MS-B86bl gives the (001) surface plane of Au2Al [Pnma, orthorhombic] (4.4 Å thick) a work function Φ of 4.68 eV.
PET-OMAD-S (machine-learned potential) predicts that V2Ta3Nb2C7 [R3m, rhombohedral] has a Hill shear modulus of 162.6 GPa, a VRH-averaged elastic modulus E of 411.4 GPa, a single-crystal elastic constant C11 of 501.0 GPa, a single-crystal elastic constant C12 of 172.0 GPa, a single-crystal elastic constant C13 of 208.4 GPa and a single-crystal elastic constant C33 of 448.9 GPa.
LAK predicts that a neutral Cr vacancy in Nb2Cr3Si [R-3m] (24-atom cell) has a N(E) within ~0.4 eV of EF of 0.683 states/eV per atom.
LDA gives the (11-20) surface plane of Au3Ag [P-6m2, hexagonal] (4.3 Å thick) (remark: doubtful: it includes the strain energy of another functional's geometry) a γ_surf of 1.67 J m-2.
r2SCAN predicts that the Co_Ti defect in β-Ti3Au (site fraction 1/24) has a substitution energy E_sub of 0.57 eV.
PBEsol predicts that the neutral V_In defect in InPO4 [I41/amd, tetragonal] (36-atom simulation cell) has a net spin magnetization integrated over the cell of 3 μB and a maximum local spin moment of 0.323 μB.
r²SCAN+rVV10 predicts that Zn substituting for As in LaPtAs [P63/mmc] (1 in 12) has a N(E) within ~0.4 eV of EF of 0.305 states/eV per atom.
vdW-DF3-opt2 predicts that Mg4Rh5Ge [P4/mmm, tetragonal] has a theoretical band gap of 0.00 eV.